HSE gives Tl3TeBr (C2/m, No. 12) (-1.5% biaxial strain in the (100) plane) a unit-cell edge length a of 12.80 Å, a b-axis lattice constant of 4.542 Å, a lattice parameter c of 13.33 Å, a mass per unit volume of 7.192 g/cm^3, a mean distance to the closest neighbouring atom of 3.222 Å and a minimum first-shell coordination distance d_min of Tl of 3.169 Å.

SevenNet-l3i5 (machine-learned potential) gives the yttrium bismuth oxide Y6BiO12 (R-3, No. 148) a lowest zone-center optical phonon frequency (negative if imaginary) of 109.2 cm-1.

GGA-PBEsol predicts that Sc3FeRh2 intermetallic (P4/mmm, No. 123) has a volume of 16 A^3/atom.

GGA-PBEsol gives cuprite red copper oxide (+2.25% uniaxial strain along [111], other dimensions held) a theoretical minimum direct energy gap of 0.488 eV. Measurements on unstrained Cu2O (Pn-3m) find a band gap of 2.0 eV (0 K).